Simulation summary

Q: What does DFT-r2SCAN give for YCo$_4$As$_2$ (No. 136)?
A: The Co–As nearest-neighbor distance is 2.39 Å and the Y–As nearest-neighbor distance is 2.89 Å.